| Crystal | System | Theory | Remark | Free-to-bound emission linewidth at 0 K (hole capture in charge state -2) [eV] |
|---|---|---|---|---|
| monoclinic HfO2 | hydrogen–fluorine defect pair (H(i)–F(i)), total spin moment of 1 μB in the -1 charge state and 0 μB in the -2 charge state, with a metastable structure in the -1 charge state | HISS | one charge is never the lowest (negative U); the pair isn't bound at some charges; the host also self-traps holes; such values missed their lab check | 0.60 |